First-principles data

Calculations on Ni2IrV2Si4 [P3m1] with SCAN+rVV10 yield a volume of 14.0 Å³ per atom.
With SevenNet-0 (machine-learned potential), we obtain for HfAl2BaO6 [P4/mmm] an elastic constant C44 of 91.76 GPa, a Poisson's ratio (Hill average) of 0.302, a longitudinal speed of sound in a polycrystal of 6.775 km/s, a transverse speed of sound in a polycrystal of 3.607 km/s and an elastic Debye temperature of 543.4 K.
With r2SCAN, we obtain for SbGaSe2Te [R3m] (at 2 GPa) (remark: doubtful: the average over energy may be far from the value at the Fermi level itself, and can even change the other way) a density of states within about 0.2 eV of the Fermi level of 0.242 states/eV per atom.
Calculations on Sb2O3 [P21/m] (at 4 GPa) with r2SCAN+D3(BJ) (remark: doubtful) yield a hole mass (harmonic mean over directions) of 0.929 m_e.
With r2SCAN, we obtain for PbCuLiK2O4 [Cm] a density of states within about 0.2 eV of the Fermi level of 0.286 states/eV per atom.
With r2SCAN+rVV10, we obtain for MnRuIrMgC [Pmmm] (remark: not the ground state) a formation energy of -0.14 eV per atom.
Calculations on SnMnS4 [P2/m] (spins alternating (001) planes) with r2SCAN+rVV10 yield a density of 4.050 g/cm³ and a mean distance to the nearest neighbour of 2.411 Å.
With revTPSS, we obtain for In2MgTe4 [Ama2] a hole mass (harmonic mean over directions) of 0.474 m_e.
Calculations on Al5Ru3 [C2/m] with PET-OMat-S (machine-learned potential) yield a lowest optical phonon at the zone centre (negative if imaginary) of 101.8 cm⁻¹.
Calculations on CuPt4Ni4 [I4/mmm] (+1.5% biaxial strain in the (110) plane) with PBEsol yield a strain normal to the (110) plane of -1.986 %.
With LAK, we obtain for Pt2Al3 [P-3m1] (+2% uniaxial strain along [11-20]) a density of states within about 0.2 eV of the Fermi level of 0.166 states/eV per atom.
With r2SCAN, we obtain for ZnPbSSe [R-3m] a formation energy of -0.57 eV per atom.
With vdW-DF2, we obtain for Co6NiGe [P-6m2] a net magnetic moment of 1.17 μB per atom.
With SOGGA11, we obtain for WO3 [P-421m] a calculated smallest direct gap of 0.892 eV. As measured, WO3 (P21/c) has a smallest direct gap of 3.5 eV (direct optical gap, photoelectrochemical).
With PBEsol, we obtain for SnGaY [P6/mmm] (on the lattice of PuGaSn) a density of states within about 0.2 eV of the Fermi level of 0.496 states/eV per atom.
Calculations on Fe5Pt6Pd [Cmmm] with TM yield a density of states within about 0.4 eV of the Fermi level of 0.764 states/eV per atom, a spin polarisation near the Fermi level of -44.71 % and a largest spin moment on one atom of 3.183 μB.